Computed values

Compound	Case	Functional	Remark	Hydrostatic strain-induced shift in formation energy for charge state q = 0 at ΔV/V = -1.5% [meV]	Hydrostatic strain-induced shift in formation energy for charge state q = 0 at ΔV/V = +1.5% [meV]	Formation enthalpy change of the defect in charge state 0 with -2% equibiaxial strain in the (001) plane [meV]	Formation enthalpy change of the defect in charge state 0 with +2% equibiaxial strain in the (001) plane [meV]	Strain-induced shift in formation energy for charge state q = 0, uniaxial stress along [100], ε = -1% [meV]	Strain-induced shift in formation energy for charge state q = 0, uniaxial stress along [100], ε = +1% [meV]
theta-Al2O3	substitutional fluorine impurity at the oxygen site neighboring a substitutional magnesium impurity at the aluminum site, lowest-energy configuration for each charge state	HSE06	not checked against measurements	107	-109	245	-257	24	-24